Task: estimate the DFT-HSE06 result for Ga2ZrTeO8 (P2).
Answer: calculated least direct gap 3.90 eV

Q: What does r2SCAN+rVV10 give for B2 LaIn (211)?
A: The work function is 3.1 eV.

Q: What does DFT-r2SCAN give for Co$_2$TlP$_2$ (I4/mmm, #139)?
A: The calculated band gap is 0.0 eV.

Q: What does r2SCAN+rVV10 give for Zr12P13Se11 (Pmm2)?
A: The formation energy is -1.3 eV per atom.